4H-silicon carbide, substitutional titanium impurity at the silicon site next to a substitutional magnesium impurity at the silicon site, most stable geometry for each charge state
functional: hybrid DFT (HSE06)
remark: not checked against measurements
formation enthalpy change ΔH_f of the defect (q = -2, E_F = E_VBM) at -1.5% hydrostatic volumetric strain: 292 meV
formation enthalpy change ΔH_f of the defect (q = -2, E_F = E_VBM) at +1.5% hydrostatic volumetric strain: -288 meV
change in defect formation energy at -2% biaxial strain in the (001) plane for charge state -2, with the Fermi level at the VBM: 540 meV
change in defect formation energy at +2% biaxial strain in the (001) plane for charge state -2, with the Fermi level at the VBM: -939 meV
formation energy at -1% strain under [100] uniaxial stress relative to the unstrained crystal, charge state -2, energetically most favourable orientation, Fermi level at the valence band maximum: -28 meV
formation energy at +1% strain under [100] uniaxial stress relative to the unstrained crystal, charge state -2, energetically most favourable orientation, Fermi level at the valence band maximum: -241 meV

monoclinic zirconia, substitutional nitrogen impurity at the oxygen site next to a substitutional nitrogen impurity at the oxygen site, most stable geometry for each charge state
functional: hybrid DFT (HSE06)
remark: not checked against measurements
formation enthalpy change ΔH_f of the defect (q = +4, E_F = E_VBM) at -1.5% hydrostatic volumetric strain: 144 meV
formation enthalpy change ΔH_f of the defect (q = +4, E_F = E_VBM) at +1.5% hydrostatic volumetric strain: -225 meV
change in defect formation energy at -2% biaxial strain in the (001) plane for charge state +4, with the Fermi level at the VBM: -73 meV
change in defect formation energy at +2% biaxial strain in the (001) plane for charge state +4, with the Fermi level at the VBM: -251 meV
ΔE_f (q = +4, E_F = E_VBM) at -1% strain under uniaxial stress along [100]: -63 meV
ΔE_f (q = +4, E_F = E_VBM) at +1% strain under uniaxial stress along [100]: 36 meV

monoclinic hafnium oxide, substitutional tantalum impurity at the hafnium site next to a substitutional tin impurity at the hafnium site, most stable geometry for each charge state
functional: hybrid DFT (HSE06)
remark: not checked against measurements
formation enthalpy change ΔH_f of the defect (q = +1, E_F = E_VBM) at -1.5% hydrostatic volumetric strain: -65 meV
formation enthalpy change ΔH_f of the defect (q = +1, E_F = E_VBM) at +1.5% hydrostatic volumetric strain: 45 meV
change in defect formation energy at -2% biaxial strain in the (001) plane for charge state +1, with the Fermi level at the VBM: -353 meV
change in defect formation energy at +2% biaxial strain in the (001) plane for charge state +1, with the Fermi level at the VBM: 236 meV
ΔE_f (q = +1, E_F = E_VBM) at -1% strain under uniaxial stress along [100]: -60 meV
ΔE_f (q = +1, E_F = E_VBM) at +1% strain under uniaxial stress along [100]: 60 meV

α-quartz SiO2 (P3221), P on Si's site next to S on O's site, in its lowest form at each charge
functional: hybrid DFT (HSE06)
remark: the pair may not be bound; the supercell may bias an open shell's anisotropy; not checked against measurements
formation enthalpy change ΔH_f of the defect (q = +2, E_F = E_VBM) at -1.5% hydrostatic volumetric strain: -6 meV
change in defect formation energy at -2% biaxial strain in the (001) plane for charge state +2, with the Fermi level at the VBM: -29 meV
formation energy at -1% strain under [100] uniaxial stress relative to the unstrained crystal, charge state +2, energetically most favourable orientation, Fermi level at the valence band maximum: -36 meV
formation energy at +1% strain under [100] uniaxial stress relative to the unstrained crystal, charge state +2, energetically most favourable orientation, Fermi level at the valence band maximum: 9 meV

α-alumina, vacant aluminum site next to a substitutional germanium impurity at the aluminum site, most stable geometry for each charge state
functional: hybrid DFT (HSE06)
remark: the supercell may bias an open shell's anisotropy; not checked against measurements
formation enthalpy change ΔH_f of the defect (q = -1, E_F = E_VBM) at -1.5% hydrostatic volumetric strain: 97 meV
formation enthalpy change ΔH_f of the defect (q = -1, E_F = E_VBM) at +1.5% hydrostatic volumetric strain: -110 meV
change in defect formation energy at -2% biaxial strain in the (001) plane for charge state -1, with the Fermi level at the VBM: -34 meV
change in defect formation energy at +2% biaxial strain in the (001) plane for charge state -1, with the Fermi level at the VBM: -296 meV
formation energy at -1% strain under [100] uniaxial stress relative to the unstrained crystal, charge state -1, energetically most favourable orientation, Fermi level at the valence band maximum: -13 meV
formation energy at +1% strain under [100] uniaxial stress relative to the unstrained crystal, charge state -1, energetically most favourable orientation, Fermi level at the valence band maximum: -60 meV

β-Ga2O3 (C2/m), Ca on Ga's site next to Fe on Ga's site, in its lowest form at each charge
functional: hybrid DFT (HSE06)
remark: the supercell may bias an open shell's anisotropy; not checked against measurements
formation enthalpy change ΔH_f of the defect (q = -1, E_F = E_VBM) at -1.5% hydrostatic volumetric strain: 250 meV
formation enthalpy change ΔH_f of the defect (q = -1, E_F = E_VBM) at +1.5% hydrostatic volumetric strain: -248 meV
change in defect formation energy at -2% biaxial strain in the (001) plane for charge state -1, with the Fermi level at the VBM: 485 meV
change in defect formation energy at +2% biaxial strain in the (001) plane for charge state -1, with the Fermi level at the VBM: -614 meV
ΔE_f (q = -1, E_F = E_VBM) at -1% strain under uniaxial stress along [100]: 60 meV
ΔE_f (q = -1, E_F = E_VBM) at +1% strain under uniaxial stress along [100]: -61 meV